formula & case & method & remark & result \\
\hline
W_5/CH₃–Si(111) (one CH₃ on each top-layer Si atom) & most favorable adsorption geometry found, cluster unreacted with the surface & rev-vdW-DF2 & the same calculation in r2SCAN+rVV10 missed its lab check; rests on an intact structure that is metastable against reacting with the surface & energy gain per atom on clustering of isolated adatoms (positive if clustering is favorable) 4.56 eV; single-atom removal energy, referenced to an isolated adatom on the surface 6.65 eV; fragmentation energy into adsorbed clusters of 3 and 2 atoms 7.13 eV \\
Nb_2 on clean TiN(100) & most favorable adsorption geometry found, cluster unreacted with the surface & r²SCAN+rVV10 & this method missed its lab check & energy gain per atom on clustering of isolated adatoms (positive if clustering is favorable) 1.27 eV; single-atom removal energy, referenced to an isolated adatom on the surface 2.54 eV; E_form per atom (vs. bulk metal) 2.25 eV; cohesive energy per atom of the adsorbed cluster, including its bonding to the surface, vs. free atoms (positive = bound) 4.51 eV \\